{"formula": "a-SiO2 (4.1 OH/nm²)", "case": "RuO4 adsorbed on a full inhibitor layer of 1,3-dimethylimidazol-2-ylidene (bound by IMe + H* → C5H9N2*; 0.7 per nm²), 1.45 nm² cell", "xc": "transition-state theory on rev-vdW-DF2//r2SCAN+rVV10", "remark": "not checked against measurements; one patch of a glass that a learned potential made; the slab has a lower form; with estimated vibrations", "Arrhenius parameter E_a of molecular desorption at 250 °C [eV]": 0.41, "common logarithm of k_des in s⁻¹ for the molecularly adsorbed species leaving intact at 150 °C": 10.5, "common logarithm of k_des in s⁻¹ for the molecularly adsorbed species leaving intact at 250 °C": 11.4, "common logarithm of k_des in s⁻¹ for the molecularly adsorbed species leaving intact at 350 °C": 12.1}